DFT results

- ordered Mg<sub>1.5</sub>Zn<sub>0.5</sub>Cu [P4/mmm]: DFT-r2SCAN mean Bader charge (Mg) 1.55 e, mean Bader charge (Cu) -1.63 e, mean Bader charge (Zn) -1.40 e
- Ni<sub>6</sub>Ge<sub>2</sub>P [P-62m]: DFT-r2SCAN resistivity times mean free path along worst axis 25.8 ×10⁻¹⁶ Ω m²
- Cr<sub>2</sub>GaYSr<sub>2</sub>O<sub>7</sub> [Ima2]: r2SCAN+U shifted to the HSE06 gap refractive index at 589 nm (along a) 2.39, refractive index at 589 nm (along b) 2.09, refractive index at 589 nm (along c) 2.09
- Au<sub>3</sub>PdTi<sub>8</sub> [P4/mmm]: DFT-r2SCAN interband ε2 (0.5 eV) 45, interband ε2 (0.75 eV) 42, interband ε2 (1 eV) 31, interband ε2 (1.25 eV) 31, interband ε2 (1.5 eV) 38, interband ε2 (2 eV) 26
- Cu<sub>3</sub>Rb<sub>2</sub>F<sub>8</sub> [C2/m]: r2SCAN+U energy of formation -2.22 eV per atom
- Mg6AgIn [P-6m2]: DFT-r2SCAN mean Bader basin volume (Mg) 9.4 Å³, mean Bader basin volume (Ag) 55.1 Å³, mean Bader basin volume (In) 55.7 Å³
- C25H32F6NO2PRu [P1]: r2SCAN+rVV10 nearest neighbours (H–O) 0.97 Å, nearest neighbours (N–H) 1.02 Å, nearest neighbours (H–C) 1.08 Å, nearest neighbours (C–O) 1.23 Å, nearest neighbours (C–C) 1.39 Å, nearest neighbours (P–F) 1.61 Å
- TiNb4Tc5 [P4/mmm]: DFT-r2SCAN states at the Fermi level 0.29 per eV per atom
- LaPd8Al4 [I4/mmm]: DFT-r2SCAN colour CIELAB (L*) 80, colour CIELAB (a*) 3, colour CIELAB (b*) 5, colour CIELAB (C*) 6
- NpAc<sub>3</sub>O<sub>7</sub> [Cmcm]: r2SCAN+U mean Bader charge (Ac) 2.27 e, mean Bader charge (Np) 2.67 e, mean Bader charge (O) -1.35 e
- LiSeBr<sub>4</sub> [P-1]: r2SCAN+rVV10 nearest neighbours (Se–Br) 2.52 Å, nearest neighbours (Li–Br) 2.65 Å
- NbPd5Pt6 [Immm]: DFT-r2SCAN resistivity times mean free path along worst axis 11.9 ×10⁻¹⁶ Ω m²
- AuRh<sub>2</sub>Sc<sub>4</sub> [R-3m]: DFT-r2SCAN volume 19.2 Å³ per atom
- PuCu<sub>2</sub>Na<sub>2</sub>Te<sub>4</sub> [C2/m]: r2SCAN+rVV10 quadrupole coupling size (Cu) 5.17 MHz, highest NQR line (Cu) 2.93 MHz
- Gd<sub>3</sub>Se<sub>4</sub>O<sub>12</sub>F [P6<sub>3</sub>mc]: DFT-HSE06 calculated band gap 5.55 eV
- Ta<sub>2</sub>Ca<sub>2</sub>O<sub>6</sub>F [Fd-3m]: DFT-r2SCAN nearest neighbours (Ta–O) 2.02 Å, nearest neighbours (Ca–F) 2.24 Å